First-principles data

harmonic transition-state theory on RPBE//rev-vdW-DF2 run on surface reaction Al(N(CH3)2)3(a) → Al(N(CH3)2)2(a) + N(CH3)2(a) on Al/Ni-terminated NiAl(110) with a preadsorbed CO density of 8.5 nm⁻², slab cell with a surface area of 1.64 nm² (remark: the surface itself rearranges; any barrier to entering the layer is left out; may be too fast, as any rise to the separated fragments isn't counted) finished: log10 of the reaction probability per collision from the gas (300 °C, if the layer doesn't block it) = -31.0
r2SCAN+rVV10 on rescaled r2SCAN geometries run on tetragonal tantalum (Ta) (P4_2/mnm, #136), B at a vacancy trap site, lowest-energy Ta site, thermal-equilibrium vacancies, p(B2H6) = p(H2) = 1 bar, no compound formed (remark: not checked against measurements) finished: log10 of the solubility in B atoms per host atom (100 °C) = -4.7